4H-SiC [P63mc], Sc on Si's site next to Ti on Si's site, 4H polytype, charge 0, spin 1/2, on the quasi-cubic site of Si and the quasi-cubic site of Si, about C1 symmetry, nucleus: C with 4 Si at 1.87 to 1.90 Å, 2.8 Å from the atom with the most spin, the higher in isotropic coupling's size of 2 such
functional: HSE06
A_iso(¹³C): 15.8 MHz
b(¹³C) (where A∥ = a + 2b): 7.97 MHz
Voronoi atomic spin population ρ: 0.071 electrons
net s-electron spin within the atom's projector augmented-wave sphere: 0.004 electrons
p-projected spin magnetization within the atom's PAW sphere: 0.042 electrons